RuAs (ruthenium monoarsenide) (space group Pnma, #62)
functional: r2SCAN
largest site-resolved magnetic moment: 0.32 μB
saturation magnetic polarisation J$_{s}$: 0.00 T
modulus of the electron spin polarization P(E$_{F}$): 0.0 %
min(E$_{non}$-FM) − E$_{FM}$: -13 meV per magnetic atom

HoPtAs (space group P63/mmc), (0001) surface
functional: RPBE
RPBE molecular adsorption energy of N$_{2}$: -0.60 eV